crystal; symmetry; functional; lowest optical phonon frequency at Γ (imaginary shown as negative) [cm⁻¹]; direction-averaged lattice contribution to the thermal conductivity at 300 K [W m-1 K-1]; κ_lat ⊥ c at 300 K [W m-1 K-1]; lattice contribution to the c-axis thermal conductivity at 300 K [W m-1 K-1]; average lattice thermal conductivity of the isotopically pure crystal at 300 K [W m-1 K-1]
AlB2As3; P3m1, no. 156; DFT-PBEsol; 72.87; 66.93; 81.22; 38.36; 67.97